Calculated properties

Hg2SSe (space group I-42d) by LDA (remark: doubtful: it includes the strain energy of another functional's geometry) -> E_f -0.2 eV/atom
Ti2MoAlC2 (space group P63mc), neutral Ti-on-Al antisite, 48-atom cell by r2SCAN+SOC -> density of electronic states g(E) within roughly 0.4 eV on either side of the Fermi level 0.383 states/eV per atom
BaAlGaB2O7 (space group R3, no. 146) by LDA -> calculated E_g 4.3 eV
Ta2W5 (space group R-3m, no. 166), Hf atom occupying a W lattice site (next to 4 Ta and 4 W), 1/20 substitution by OFR2 -> density of electronic states g(E) within roughly 0.4 eV on either side of the Fermi level 0.507 states/eV per atom
Nb3GaC (space group Cmcm, no. 63) by LDA -> density of electronic states g(E) within roughly 0.4 eV on either side of the Fermi level 0.455 states/eV per atom
BaMnPtO6 (space group P312, no. 149) by HISS -> calculated widest gap in the density of states around E_F 1.505 eV, calculated gap between the highest occupied and lowest unoccupied levels 1.505 eV, maximum spin magnetic moment on a single atom 2.736 μB
LaPd6In (space group P4/mmm, no. 123), neutral Pd vacancy defect (next to 4 La and 8 Pd), 32-atom supercell by PBEsol -> calculated gap between the highest occupied and lowest unoccupied levels 0.000 eV
Sc2RhZn (space group Fm-3m), neutral Zn-on-Sc antisite, 32-atom cell by HSE06 -> density of electronic states g(E) within roughly 0.4 eV on either side of the Fermi level 0.475 states/eV per atom
LaIrIn2 (010) surface (space group Cmcm, no. 63), d_slab = 15.3 Å by r²SCAN -> average nearest-neighbour interatomic distance 2.850 Å, extent of the slab's atomic coordinates along the surface normal 13.68 Å, minimum atomic pair distance r_min 2.771 Å
MgLaPt (space group P4/nmm) by r²SCAN -> E_f -0.9 eV/atom
ZrNiSi2 (100) surface (space group Cmcm, no. 63), d_slab = 9.2 Å by HISS (remark: doubtful: it includes the strain energy of another functional's geometry) -> γ_surf 2.0 J/m2
α-TeVO4, Ta atom occupying a vanadium lattice site, 1/8 substitution by r2SCANh -> calculated widest gap in the density of states around E_F 1.744 eV, calculated gap between the highest occupied and lowest unoccupied levels 1.744 eV, total magnetic moment per cell 8 μB, maximum spin magnetic moment on a single atom 1.620 μB
MgI2 (space group P3m1), Se substituting for I (site 3 of 6), 1 in 24 by LDA -> total magnetic moment per cell 1.001 μB, maximum spin magnetic moment on a single atom 0.376 μB
MgYNi2Si2 (11-20) surface (space group P-3m1, no. 164), d_slab = 4.0 Å by BLYP -> density of electronic states g(E) within roughly 0.2 eV on either side of the Fermi level 0.796 states/eV per atom
PtIn2 (space group Fm-3m, no. 225), Hf atom occupying a Pt lattice site, 1/8 substitution by PBEsol -> substitution energy 3.2 eV
ordered Fe2Ga0.5Al2.5 (110) surface (space group P4/mmm, no. 123), d_slab = 6.2 Å by HSE06 -> calculated E_g 0.0 eV
GaAlAsSb (110) surface (space group Pmc21, no. 26), d_slab = 14.4 Å by HSE06 -> E_vac − E_VBM 5.2 eV
RbLiHgF6 (space group P312), neutral F interstitial, 27-atom cell by optB88-vdW -> density of electronic states g(E) within roughly 0.4 eV on either side of the Fermi level 0.417 states/eV per atom
Sc6Au5Ag, (010) film, about 7 Å thick ({110} on the underlying cubic axes) by PBEsol -> density of electronic states g(E) within roughly 0.2 eV on either side of the Fermi level 1.063 states/eV per atom
SrW4O12 (space group Im-3m, no. 229), neutral interstitial W, 34-atom supercell by HSE06 (remark: doubtful: the cell's symmetry or starting geometry may have kept it from a lower structure) -> density of electronic states g(E) within roughly 0.4 eV on either side of the Fermi level 0.238 states/eV per atom
YNb2B6 (space group P6/mmm), (10-10) surface, 9.4 Å film by HSE06 -> density of electronic states g(E) within roughly 0.2 eV on either side of the Fermi level 0.267 states/eV per atom
YCo2Si2 (space group I4/mmm, no. 139), neutral Co vacancy defect, 25-atom supercell by r²SCAN -> mean outward relaxation of the nearest neighbours around the defect -0.175 Å, maximum host-atom displacement 0.190 Å
Ca2BiAs (space group P4/mmm), (110) surface, 5.0 Å film by r2SCAN+SOC (remark: doubtful) -> density of electronic states g(E) within roughly 0.2 eV on either side of the Fermi level 0.309 states/eV per atom
Sn2GeSi (space group P63mc), neutral Ge vacancy, 32-atom cell, from the pure elements by LDA (remark: doubtful: it includes the strain energy of another functional's geometry) -> formation energy E_f 0.4 eV